Compound  Space group  System  Method  Result
CaCuAl  Pbcm  -  r²SCAN  E_surf for the lowest-energy termination of the most easily formed face 0.50 J/m2; WF of the most easily formed facet in its most stable termination 2.81 eV
PdSi9  R-3m  element: Pd  r²SCAN  E_surf for the lowest-energy termination of the most easily formed face 1.13 J/m2; WF of the most easily formed facet in its most stable termination 4.64 eV; exposed Pd fraction on the most stable surface (top view) 71 %
CsKHf4Sb4ON  P4/mmm  -  r²SCAN  E_surf for the lowest-energy termination of the most easily formed face 0.17 J/m2
Cs2Zr7Ta2C6Bi4  P-1  -  r²SCAN  E_surf for the lowest-energy termination of the most easily formed face 0.06 J/m2; WF of the most easily formed facet in its most stable termination 0.97 eV
Mn5AlB6  Pmmm  element: Al  r²SCAN  E_surf for the lowest-energy termination of the most easily formed face 1.68 J/m2; WF of the most easily formed facet in its most stable termination 4.10 eV; exposed Al fraction on the most stable surface (top view) 87 %
Ti3Re23Si3  R3m  element: Si  r²SCAN  E_surf for the lowest-energy termination of the most easily formed face 2.31 J/m2
CsZr4N5  R-3m  -  r2SCAN+rVV10  E_surf for the lowest-energy termination of the most easily formed face 0.24 J/m2; WF of the most easily formed facet in its most stable termination 2.29 eV
BaTi12Tc10Bi2  P4/mmm  -  r²SCAN  E_surf for the lowest-energy termination of the most easily formed face 0.58 J/m2; WF of the most easily formed facet in its most stable termination 4.11 eV
Sc3C2F  Cmcm  -  GGA-PBEsol  E_surf for the lowest-energy termination of the most easily formed face 0.98 J/m2; WF of the most easily formed facet in its most stable termination 3.27 eV
SrYPd2  Pmmn  -  r²SCAN  E_surf for the lowest-energy termination of the most easily formed face 0.37 J/m2; WF of the most easily formed facet in its most stable termination 2.20 eV
Fe9Al2B9  Cmcm  -  r²SCAN  E_surf for the lowest-energy termination of the most easily formed face 2.05 J/m2; WF of the most easily formed facet in its most stable termination 4.02 eV
Sc2Ti11Mo8Pt3B24  Pmmm  -  r²SCAN  E_surf for the lowest-energy termination of the most easily formed face 1.66 J/m2; exposed Pt fraction on the most stable surface (top view) 82 %
BaY3Pt4  Pmmn  -  r²SCAN  E_surf for the lowest-energy termination of the most easily formed face 0.21 J/m2; WF of the most easily formed facet in its most stable termination 1.78 eV
Fe26Pt3  R3m  -  r²SCAN  E_surf for the lowest-energy termination of the most easily formed face 2.11 J/m2; exposed Pt fraction on the most stable surface (top view) 9 %
CsBa4LaSi6  Pmmn  -  r2SCAN+rVV10  E_surf for the lowest-energy termination of the most easily formed face 0.15 J/m2
Ti3MoSiB7  Cmcm  element: Si  r²SCAN  E_surf for the lowest-energy termination of the most easily formed face 1.73 J/m2; WF of the most easily formed facet in its most stable termination 4.70 eV; exposed Si fraction on the most stable surface (top view) 41 %